[rev-vdW-DF2] SiI2(ads) → SiI(ads) + I(ads) on Si-terminated Mo3Si(110) (remark: not checked against measurements): ΔE_rxn (species adsorbed separately) = 0.02 eV